DFT results

Q: What does HSE06 ΔSCF give for a Si atom (bonded to 4 O at 1.57 to 2.04 Å; 4.3 Å from the defect's centre; 2.5 Å into the amorphous SiO2 from the interface at the Ga face (0001) of GaN) at an O vacancy with added H (charge +3; 1.6 Å into the amorphous SiO2 from the interface at the Ga face (0001) of GaN) in a stack of SiO2 on polar-face GaN (remark: atoms' shifts narrowly missed their lab check; one small model of the interface; atoms move off their sites; the passivant doesn't stay bonded at the defect; the frozen core made Si's shifts 12% too large in test molecules)?
A: The Si 2p core-level shift relative to the same atom in the defect-free structure is 2.63 eV.

Task: estimate the PBEsol ΔSCF on r2SCAN geometries result for the Si(C)–Mg(Si) complex in 4H-silicon carbide (P6_3mc, hexagonal) (4H polytype, charge 0, on the Si site with 4 C at 1.88 to 1.89 Å and the C site with 4 Si at 1.89 Å, atom: Si with 3 Si at 2.20 Å and 1 Mg at 2.44 Å, part of the defect) (remark: such values missed their lab check; the frozen core may make Si's shifts 10 to 20% too large; less sure, as charge may have moved towards the hole).
Answer: Si 2p binding energy minus its site-averaged value in the defect-free lattice -1.63 eV

Task: estimate the r2SCAN ΔSCF on HSE06 geometries result for a Si atom (bonded to 3 Si at 2.34 to 2.39 Å; 0.0 Å from the defect's centre; 0.8 Å into the Si from the interface) at a Si dangling bond (backed by three Si, a centre of the Pb family) (charge -1; 0.8 Å into the Si from the interface) in a stack of SiO2/Si(001) stack (remark: atoms' shifts narrowly missed their lab check; one small model of the interface; the frozen core made Si's shifts 12% too large in test molecules).
Answer: Si 2p core-level shift relative to the same atom in the defect-free structure -1.62 eV

Q: What does PBEsol ΔSCF on HSE06 geometries give for a Si atom (bonded to 4 O at 1.59 to 1.72 Å; 3.8 Å from the defect's centre; 1.7 Å into the amorphous SiO2 from the interface) at an O vacancy with added H (charge +3; 0.9 Å into the amorphous HfO2 from the interface) in a stack of HfO2 on SiO2 (both amorphous) (remark: atoms' shifts narrowly missed their lab check; one small model of the interface; includes a wider rearrangement of the stack; atoms move off their sites; the passivant doesn't stay bonded at the defect; the frozen core made Si's shifts 12% too large in test molecules)?
A: The Si 2p core-level shift relative to the same atom in the defect-free structure is 1.63 eV, the Si 2p ΔBE, initial-state part (with defect minus without, same atom) is 1.53 eV and the core-hole screening contribution to the Si 2p shift with respect to the same atom in the absence of the defect is 0.10 eV.

Q: What does PBEsol ΔSCF on HSE06 geometries give for a Si atom (bonded to 2 O at 1.62 to 1.63 Å and 2 Si at 2.37 to 2.42 Å; bonded to the added O; 0.9 Å into the Si from the interface) at a regular Si-Si bond with added O (charge 0; 0.9 Å into the Si from the interface) in a stack of Si4O5N2/Si(001) stack (remark: atoms' shifts narrowly missed their lab check; one small model of the interface; the frozen core made Si's shifts 12% too large in test molecules)?
A: The Si 2p core-level shift relative to the same atom in the defect-free structure is 0.55 eV, the Si 2p ΔBE, initial-state part (with defect minus without, same atom) is 0.15 eV and the core-hole screening contribution to the Si 2p shift with respect to the same atom in the absence of the defect is 0.40 eV.

Task: estimate the r2SCAN ΔSCF result for the Zn(Ga)–Si(Ga) complex in zinc-blende gallium phosphide (F-43m, cubic) (charge 0, atom: Si with 4 P at 2.26 to 2.29 Å, part of the defect) (remark: such values missed their lab check; one k-point can split like atoms by about 0.3 eV; the frozen core may make Si's shifts 10 to 20% too large).
Answer: Si 2p XPS chemical shift vs. Si on the Ga site (q = +1) -0.35 eV, initial-state contribution to the Si 2p core-level shift relative to substitutional Si on the Ga site in charge state +1 -0.35 eV and final-state component of the Si 2p CLS (vs. Si_Ga with q = +1) 0.00 eV

Task: estimate the HSE06 ΔSCF result for a Si atom (bonded to 2 O at 1.63 to 1.66 Å, 1 N at 1.72 Å and 1 Si at 2.30 Å; 1.4 Å from the defect's centre; 0.5 Å into the amorphous SiO2 from the interface) at an O vacancy (charge 0; 0.2 Å into the amorphous SiO2 from the interface) in a stack of SiO2/Si3N4 stack (remark: atoms' shifts narrowly missed their lab check; one small model of the interface; the frozen core made Si's shifts 12% too large in test molecules; includes this model's interface dipole).
Answer: Si 2p core-level shift with respect to the mean binding energy in the interior of a-Si3N4 without the defect 0.28 eV

Q: What does HSE06 ΔSCF give for a Si atom (bonded to 3 O at 1.63 to 1.65 Å and 1 Si at 2.47 Å; 1.4 Å from the defect's centre; 5.9 Å into the amorphous SiO2 from the other interface) at an O vacancy (charge 0; 5.6 Å into the amorphous SiO2 from the interface) in a stack of SiO2/strained-Si0.5Ge0.5(001) (in-plane lattice constant of Si) (remark: atoms' shifts narrowly missed their lab check; one small model of the interface; the alloy is an ordered stand-in; the frozen core made Si's shifts 12% too large in test molecules)?
A: The Si 2p core-level shift relative to the same atom in the defect-free structure is -0.58 eV.

Q: What does r2SCAN ΔSCF on HSE06 geometries give for a Si atom (bonded to 2 Si at 2.35 to 2.41 Å and 1 Ge at 2.40 Å; 2.1 Å from the defect's centre; 6.2 Å into the Si0.5Ge0.5 from the interface) at a Ge vacancy (charge -1; spin moment 1 μB; 4.9 Å into the Si0.5Ge0.5 from the interface) in a stack of pseudomorphic Si0.5Ge0.5 on Si(001) (remark: atoms' shifts narrowly missed their lab check; one small model of the interface; the mean of any spin-split line; includes a move of the unpaired electrons, which photoemission may not show; the frozen core made Si's shifts 12% too large in test molecules)?
A: The ΔE_B(Si 2p) with respect to the mean E_B inside the Si0.5Ge0.5 without the defect is -0.80 eV.

Q: What does r2SCAN ΔSCF give for the Li(i)–Au(Si) complex in c-silicon (charge -2, atom: Si with 3 Si at 2.33 to 2.36 Å, 1 Au at 2.40 Å and 1 Li at 2.69 Å, 2.4 Å from the defect) (remark: such values missed their lab check; one k-point can split like atoms by about 0.3 eV; the frozen core may make Si's shifts 10 to 20% too large)?
A: The binding-energy shift of the Si 2p photoemission peak from its position in the defect-free material is -1.11 eV, the initial-state Si 2p binding-energy shift with respect to the pristine crystal is -1.06 eV and the final-state contribution to the Si 2p core-level shift relative to the perfect crystal is -0.05 eV.

Task: estimate the HSE06 ΔSCF result for a Si atom (bonded to 1 H at 1.59 Å and 3 Si at 2.33 to 2.35 Å; bonded to the added H; 7.0 Å into the Si from the interface) at interstitial H (charge +1; 7.8 Å into the Si from the interface) in a stack of Al2O3 on Si(001) (remark: atoms' shifts narrowly missed their lab check; one small model of the interface; the frozen core made Si's shifts 12% too large in test molecules).
Answer: Si 2p core-level binding-energy shift ΔE_B from the average peak position inside the pristine silicon 1.13 eV

Task: estimate the r2SCAN ΔSCF on HSE06 geometries result for a Si atom (bonded to 3 C at 1.99 to 2.00 Å; 0.0 Å from the defect's centre; at the interface) at a Si dangling bond (backed by three C) (charge -1; at the interface) in a stack of SiO2 on 4H-SiC(1-100) (remark: atoms' shifts narrowly missed their lab check; one small model of the interface; the frozen core made Si's shifts 12% too large in test molecules).
Answer: ΔBE(Si 2p) vs. the interior average of defect-free 4H-SiC -2.19 eV

Q: What does r2SCAN ΔSCF on HSE06 geometries give for a Si atom (bonded to 3 O at 1.62 to 1.63 Å and 1 Si at 2.55 Å; 1.3 Å from the defect's centre; 5.3 Å into the amorphous SiO2 from the other interface) at an O vacancy (charge 0; 5.5 Å into the amorphous SiO2 from the interface) in a stack of SiO2 on Si0.75Ge0.25(110) strained to Si (remark: atoms' shifts narrowly missed their lab check; one small model of the interface; the frozen core made Si's shifts 12% too large in test molecules; includes this model's interface dipole)?
A: The ΔE_B(Si 2p) with respect to the mean E_B inside the Si0.75Ge0.25 without the defect is 3.57 eV.

Q: What does PBEsol ΔSCF on HSE06+D3(BJ) geometries give for a Si atom (bonded to 3 O at 1.59 to 1.60 Å and 1 S at 2.33 Å; 2.6 Å from the defect's centre; 1.4 Å into the amorphous SiO2 from the interface) at an O vacancy (charge +2; 1.8 Å into the amorphous SiO2 from the interface) in a stack of amorphous SiO2 on monolayer MoS2 (remark: atoms' shifts narrowly missed their lab check; one small model of the interface; includes a wider rearrangement of the stack; the frozen core made Si's shifts 12% too large in test molecules)?
A: The Si 2p core-level shift relative to the same atom in the defect-free structure is 0.87 eV, the Si 2p ΔBE, initial-state part (with defect minus without, same atom) is 1.85 eV and the core-hole screening contribution to the Si 2p shift with respect to the same atom in the absence of the defect is -0.98 eV.

Task: estimate the PBEsol ΔSCF on HSE06 geometries result for a Si atom (bonded to 1 F at 1.57 Å and 3 O at 1.61 to 1.64 Å; bonded to the added F; 5.8 Å into the amorphous SiO2 from the other interface) at an O vacancy with added 2 F (charge 0; 5.3 Å into the amorphous SiO2 from the interface) in a stack of simulation model 2 of a non-crystalline SiO2 layer over non-crystalline InGaZnO4 (remark: atoms' shifts narrowly missed their lab check; one small model of the interface; the frozen core made Si's shifts 12% too large in test molecules).
Answer: Si 2p core-level shift relative to the same atom in the defect-free structure 0.18 eV, Si 2p ΔBE, initial-state part (with defect minus without, same atom) -0.03 eV and core-hole screening contribution to the Si 2p shift with respect to the same atom in the absence of the defect 0.21 eV

Task: estimate the PBEsol ΔSCF on HSE06 geometries result for a Si atom (bonded to 2 Si at 2.33 to 2.34 Å, 1 Al at 2.37 Å and 1 Ge at 2.44 Å; bonded to the added Al; 1.7 Å into the Si0.75Ge0.25 from the Si0.75Ge0.25/SiO2 interface at the channel's upper face) at a Si dangling bond (backed by one Ge, one O and one Si) with Al in place of the Si (charge 0; 0.7 Å into the Si0.75Ge0.25 from the Si0.75Ge0.25/SiO2 interface at the channel's upper face) in a stack of HfO2/SiO2 dielectric stack on the (001) surface of Si0.75Ge0.25 constrained in plane to the Si lattice constant (remark: atoms' shifts narrowly missed their lab check; one small model of the interface; the alloy is an ordered stand-in; the frozen core made Si's shifts 12% too large in test molecules).
Answer: Si 2p core-level shift relative to the same atom in the defect-free structure -0.25 eV, Si 2p ΔBE, initial-state part (with defect minus without, same atom) -0.19 eV and core-hole screening contribution to the Si 2p shift with respect to the same atom in the absence of the defect -0.06 eV

Q: What does HSE06 ΔSCF on r2SCAN geometries give for the Vac(O)–La(Zr) complex in ZrSiO4 (zirconium silicate) (I4_1/amd, tetragonal) (charge +1, atom: Si with 4 O at 1.60 to 1.75 Å, 2.5 Å from the defect) (remark: such values missed their lab check; the frozen core may make Si's shifts 10 to 20% too large)?
A: The binding-energy shift of the Si 2p photoemission peak from its position in the defect-free material is 0.74 eV.

Q: What does HSE06 ΔSCF give for a Si atom (bonded to 4 Si at 2.34 to 2.35 Å; 2.7 Å from the defect's centre; 7.1 Å into the Si from the Si/SiO2 interface at the channel's lower face) at interstitial H (charge -1; 7.4 Å into the Si from the Si/SiO2 interface at the channel's lower face) in a stack of Si(001)/SiO2/Hf0.5Zr0.5O2 stack (remark: atoms' shifts narrowly missed their lab check; one small model of the interface; the frozen core made Si's shifts 12% too large in test molecules)?
A: The Si 2p core-level binding-energy shift ΔE_B from the average peak position inside the pristine silicon is -0.45 eV.

Q: What does HSE06 ΔSCF on r2SCAN geometries give for the Si(B)–Al(B) complex in h-boron nitride (at the measured lattice, charge +1, atom: Si with 4 N at 1.63 to 1.98 Å, part of the defect) (remark: such values missed their lab check; the frozen core may make Si's shifts 10 to 20% too large)?
A: The Si 2p XPS chemical shift vs. Si on the B site (q = +1) is -0.37 eV.

Q: What does HSE06 ΔSCF give for a Si atom (bonded to 4 O at 1.58 to 1.65 Å; 3.1 Å from the defect's centre; 6.1 Å into the amorphous SiO2 from the other interface) at an O vacancy (charge +2; 4.8 Å into the amorphous SiO2 from the interface) in a stack of Al2O3 on SiO2 (both amorphous) (remark: atoms' shifts narrowly missed their lab check; one small model of the interface; atoms move off their sites; the frozen core made Si's shifts 12% too large in test molecules)?
A: The Si 2p core-level shift with respect to the mean binding energy in the interior of a-SiO2 without the defect is 1.05 eV.

Task: estimate the r2SCAN ΔSCF on HSE06 geometries result for a Si atom (bonded to 1 O at 1.68 Å, 2 Si at 2.39 to 2.48 Å and 1 Ge at 2.47 Å; 1.3 Å from the defect's centre; 0.3 Å into the Si0.5Ge0.5 from the Si0.5Ge0.5/SiO2 interface at the channel's upper face) at an O vacancy (charge 0; 0.1 Å into the amorphous SiO2 from the Si0.5Ge0.5/SiO2 interface at the channel's upper face) in a stack of HfO2/SiO2 dielectric stack on the (001) surface of Si0.5Ge0.5 constrained in plane to the Si lattice constant (remark: atoms' shifts narrowly missed their lab check; one small model of the interface; the alloy is an ordered stand-in; the frozen core made Si's shifts 12% too large in test molecules).
Answer: Si 2p core-level shift relative to the same atom in the defect-free structure -0.71 eV